With transition-state theory on optB88-vdW//r2SCAN+rVV10, we obtain for the reaction [C2H5O]* + MoF6 → F* + [C2H5O]MoF5 at a full inhibitor layer of ethanol (bound by EtOH + OH* → C2H5O* + H2O; 3.4 per nm²) on amorphous SiO2 with 4.1 OH/nm² (1.45 nm² cell, gas at 10 Pa) (remark: not checked against measurements; one patch of a glass that a learned potential made; the slab has a lower form; with estimated vibrations) an Arrhenius activation energy at 400 °C, relative to the adsorbed state of 0.88 eV, a log10 of the first-order rate constant for reaction of the adsorbed species, in s⁻¹, at 400 °C of 4.7, a log10(k_−1/s⁻¹) for the reverse step at 400 °C of 1.4 and a log10 of the reaction probability per surface collision at 400 °C of -8.0. Calculations on the reaction O-H* + HfCl4 → O-HfCl3* + HCl at a full inhibitor layer of (dimethylamino)trimethylsilane (bound by SiMe3(NMe2) + H* → SiC3H9* + C2H7N; 2.7 per nm²) on amorphous Al2O3 with 7.2 OH per nm² (1.11 nm² cell, gas at 10 Pa) with transition-state theory on optB88-vdW//r2SCAN+rVV10 (remark: not checked against measurements; one patch of a glass that a learned potential made; the slab has a lower form; with estimated vibrations) yield an Arrhenius activation energy at 250 °C, relative to the adsorbed state of 0.68 eV, a log10 of the first-order rate constant for reaction of the adsorbed species, in s⁻¹, at 250 °C of 6.6, a log10(k_−1/s⁻¹) for the reverse step at 250 °C of 10.2 and a log10 of the reaction probability per surface collision at 250 °C of -4.3. With transition-state theory on rev-vdW-DF2//r2SCAN+rVV10, we obtain for the reaction WCl5 → WCl4* + Cl* at a full inhibitor layer of aniline (bound by aniline → C6H6N* + ½ H2; 2.0 per nm²) on W(110) (clean surface) (1.48 nm² cell, gas at 10 Pa) (remark: not checked against measurements; from a constrained structure, not a true saddle; the inhibitors move aside, over an unknown barrier; with estimated vibrations) an Arrhenius activation energy at 400 °C, relative to the adsorbed state of 0.63 eV, a log10 of the first-order rate constant for reaction of the adsorbed species, in s⁻¹, at 400 °C of 8.5, a log10(k_−1/s⁻¹) for the reverse step at 400 °C of 6.7 and a log10 of the one-way (forward) rate per site in s⁻¹ at 400 °C, with no reverse reaction of 4.0. With transition-state theory on optB88-vdW//r2SCAN+rVV10, we obtain for the reaction [C11H19O2]* + Mo(CO)6 → [C11H19O2]Mo(CO)5* + CO at a full inhibitor layer of 2,2,6,6-tetramethyl-3,5-heptanedione (enol) (bound by Hthd + NH2* → C11H19O2* + NH3; 1.7 per nm²) on a-Si3N4 surface bearing 4.3 NH2 groups and 4.3 NH groups per nm² (1.16 nm² cell, gas at 10 Pa) (remark: not checked against measurements; its edge-sharing tetrahedra may be unusually reactive; one patch of a glass that a learned potential made; the slab has a lower form; with estimated vibrations) an Arrhenius activation energy at 250 °C, relative to the adsorbed state of 1.99 eV, a log10 of the first-order rate constant for reaction of the adsorbed species, in s⁻¹, at 250 °C of -6.9, a log10(k_−1/s⁻¹) for the reverse step at 250 °C of 9.3 and a log10 of the reaction probability per surface collision at 250 °C of -18.7. Calculations on the reaction RuCp2 → C10H9Ru* + H* (by C-H scission; RuCp2 = bis(cyclopentadienyl)ruthenium) at a full inhibitor layer of aniline (bound by aniline → C6H6N* + ½ H2; 5.4 per nm²) on Cu(111) (clean surface) (1.48 nm² cell, gas at 10 Pa) with transition-state theory on rev-vdW-DF2//r2SCAN+rVV10 (remark: not checked against measurements; a surface atom is drawn up, over an unknown barrier; from a constrained structure, not a true saddle; with estimated vibrations) yield an Arrhenius activation energy at 250 °C, relative to the adsorbed state of 3.08 eV, a log10 of the first-order rate constant for reaction of the adsorbed species, in s⁻¹, at 250 °C of -17.0 and a log10 of the reaction probability per surface collision at 250 °C of -30.6. Calculations on the reaction HfCl4 → HfCl3* + Cl* at a full inhibitor layer of aniline (bound by aniline → C6H6N* + ½ H2; 2.6 per nm²), less one molecule per cell, on Mo(110) (clean surface) (1.54 nm² cell, gas at 10 Pa) with transition-state theory on rev-vdW-DF2//r2SCAN+rVV10 (remark: not checked against measurements; with estimated vibrations) yield an Arrhenius activation energy at 250 °C, relative to the adsorbed state of 0.28 eV, a log10 of the first-order rate constant for reaction of the adsorbed species, in s⁻¹, at 250 °C of 10.4, a log10(k_−1/s⁻¹) for the reverse step at 250 °C of 10.0 and a log10 of the one-way (forward) rate per site in s⁻¹ at 250 °C, with no reverse reaction of 4.1. With transition-state theory on optB88-vdW//r2SCAN+rVV10, we obtain for the reaction [CH3O]* + Ru(tmm)(CO)3 → [CH3O]Ru(tmm)(CO)2* + CO (Ru(tmm)(CO)3 = tricarbonyl(trimethylenemethane)ruthenium) at a full inhibitor layer of trimethoxy(propyl)silane (bound by Si(nPr)(OMe)3 → SiC5H13O2* + CH3O*; 1.7 per nm²) on pristine TiN(100) (1.78 nm² cell, gas at 10 Pa) (remark: not checked against measurements; from a constrained structure, not a true saddle; its electronic state is in doubt; the constraint may raise the top; with estimated vibrations) an Arrhenius activation energy at 250 °C, relative to the adsorbed state of 2.33 eV and a log10 of the first-order rate constant for reaction of the adsorbed species, in s⁻¹, at 250 °C of -9.2. Calculations on the reaction O-H* + HfCp2Me2 → O-Hf(C5H5)2Me* + CH4 (HfCp2Me2 = bis(cyclopentadienyl)dimethylhafnium) at a full inhibitor layer of (dimethylamino)trimethylsilane (bound by SiMe3(NMe2) + H* → SiC3H9* + C2H7N; 2.5 per nm²), less one molecule per cell, on amorphous HfO2 with 6.7 OH per nm² (1.19 nm² cell, gas at 10 Pa) with transition-state theory on r2SCAN+rVV10 (remark: not checked against measurements; one patch of a glass that a learned potential made; with estimated vibrations) yield an Arrhenius activation energy at 250 °C, relative to the adsorbed state of 1.14 eV, a log10 of the prefactor of the reaction from the adsorbed state in s⁻¹ at 250 °C of 11.2, a log10 of the first-order rate constant for reaction of the adsorbed species, in s⁻¹, at 250 °C of 0.2, a log10(k_−1/s⁻¹) for the reverse step at 250 °C of -7.7 and a log10 of the reaction probability per surface collision at 250 °C of -8.6.